Simulation summary

fluorinated anatase TiO2 (001) surface (4.7 terminal F/nm²) with 3.1 HF/nm² adsorbed, 1.28 nm² slab cell; r2SCAN+rVV10 (remark: a rebuilt layer, which a real surface needn't reach); number of broken back bonds per cell: 3
initially bare bixbyite Y2O3(111), after replacing 3.1 O per nm² by S, 1.94 nm² cell; r2SCAN+rVV10; number of broken back bonds per cell: 0
β-Si3N4(0001) with 6.0 OH and 6.0 NH per nm², after adsorbing 2.7 HF per nm², 1.50 nm² cell; r2SCAN+rVV10 (remark: a rebuilt layer, which a real surface needn't reach; the starting surface has a lower form); number of broken back bonds per cell: 10
initially bare tetragonal SrTiO3(001), TiO2-ended, after replacing 7.4 O per nm² by 2 Cl each, 1.21 nm² cell; r2SCAN+rVV10 (remark: a rebuilt layer, which a real surface needn't reach); number of broken back bonds per cell: 20
a rearranged form of amorphous SiO2 with OH, after adsorbing 0.7 HCl per nm², 1.45 nm² cell; r2SCAN+rVV10 (remark: a rebuilt layer, which a real surface needn't reach; one patch of a glass that a learned potential made); number of broken back bonds per cell: 2